Formula, Symmetry, System, Theory, Remark, Result
Pt2YSi, Pnma, -, r²SCAN, -, formation energy -1.24 eV/atom
In8Mg7CuF40(101) slab, P-1, -, r²SCAN, -, surface energy 0.71 J/m2
Ag2Sr, Imma, "neutral Sr monovacancy, Sr-rich chemical potentials", r²SCAN, -, formation energy 2.39 eV
half-Heusler PbAuEr(100) slab, -, alternative termination, r²SCAN, -, surface energy 1.27 J/m2
UFeSr2O6, P2_1/c, -, r²SCAN+U, -, formation energy -3.08 eV/atom
Mg2LiIO6, R3, -, PBE0, -, band gap by PBE0 5.69 eV
Be2Lu2GeO7, P-42_1m, -, HSE06, -, theoretical band gap 6.19 eV
Rh3Ni3Ta2, Amm2, -, r²SCAN, -, volume 13.3 Å³/atom
CrCaO4, I4_1/a, -, r²SCAN, -, net magnetic moment 0.00 μB/atom
LiCd24Be7Se32, P-43m, -, r²SCAN+rVV10, -, theoretical band gap 0.00 eV
Zn4AuAg4(301) slab, I4/mmm, -, RPBE, relaxed again to a c axis 9% longer than its try's, adsorption energy of H by RPBE 0.33 eV; adsorption energy of OH by RPBE 0.03 eV; adsorption energy of H less that of OH by RPBE 0.30 eV
Hf6ON, R-3, -, r²SCAN, -, formation energy -1.25 eV/atom
Co14FeMn, Cmmm, -, r²SCAN, -, volume 11.2 Å³/atom
HfVO4, P2/c, -, r²SCAN+U, -, shear modulus 104 GPa; Young's modulus 273 GPa
Tb2SrO4, Pnma, -, HSE06, 4f levels left out, theoretical least direct gap 5.16 eV
MnK2O4(001) slab, Pnma, -, r²SCAN, -, adsorption energy of whole H2 in r2SCAN -0.06 eV
ReSbO6, P2_1/m, -, r²SCAN, -, formation energy -1.50 eV/atom
Zr2Y2N3, C2/m, Cl in an interstitial position, r²SCAN, -, change of the cell's net moment with one Cl atom added 0.00 μB
GaCoZr, P-62m, "neutral Zr monovacancy, Zr-rich chemical potentials", r²SCAN, -, formation energy 3.98 eV
Pr3P2(10-1) slab, C2/m, -, r²SCAN+D4, -, work function 3.04 eV
ScSnH, P-6m2, -, r²SCAN, -, bulk modulus 79 GPa
NaTl-type LiCd, Fd-3m, -, r²SCAN, -, volume 18.6 Å³/atom
Cu3Pd4Sb, P4/mmm, -, r²SCAN+rVV10, -, formation energy -0.24 eV/atom
SrBaO2, R-3m, Ga in an interstitial position, r²SCAN, -, volume that one added Ga atom takes up 24.9 Å³; change of the cell's net moment with one Ga atom added 0.00 μB
Mg3TeSe2, P-3m1, -, r²SCAN+rVV10, -, binding energy of a hydrogen-like donor 13.5 meV; orbital radius of a hydrogen-like donor 28.5 Å; static permittivity that screens a point charge 18.5
CaAg2Te2, P-3m1, -, HSEsol, -, theoretical band gap 1.78 eV
Li8As2Se, Immm, -, HSE06, -, theoretical band gap 1.84 eV
In3Cu9La2, Pnnm, -, r²SCAN, -, shear modulus 42 GPa; Young's modulus 110 GPa
Al6Mg4O12Se, I-43m, -, r²SCAN, -, density 2.77 g/cm³; energy above competing phases 36 meV/atom; cohesive energy 5.89 eV/atom
Sn2BeMgP4, I-4, -, r²SCAN, -, density 3.67 g/cm³; energy above competing phases 30 meV/atom; cohesive energy 3.52 eV/atom
Ag2Ga2TeSe3, C2, -, HSE06, -, theoretical least direct gap 1.32 eV; theoretical band gap with spin-orbit coupling 1.22 eV
SnLa3O2(110) slab, I4/mmm, -, r²SCAN, -, work function 2.04 eV